First-principles data

DFT-HSE06 gives NaH₂BS₃O₁₂ (#5) a computed least direct gap of 8.11 eV.
r²SCAN+U predicts that LiCrVF₆ (#150) has a computed least direct gap of 1.40 eV.